## InGaZnO4 in the amorphous state, O atom (neighbours Ga at 1.83 Å (which has 4 O), Zn at 1.87 Å (4 O), Zn at 2.05 Å (5 O), Zn at 2.24 Å (5 O); 3.67 Å from the defect) at an O vacancy holding one H (charge -1; as H on metal; the missing O was bonded to 2 In and 1 Zn; nearest metals In at 2.0 Å, In at 2.1 Å, Zn at 2.4 Å, Ga at 2.8 Å and Ga at 2.9 Å)
r²SCAN results
remark: such values missed their lab check; a learned potential made the glass; metals trap two of the electrons, and in HSE06 such forms are almost never as stable as charge +1; the sign means little, as η is near 1
electric quadrupole coupling constant C_Q of the O-17 nucleus: 1.81 MHz
EFG tensor asymmetry: 0.92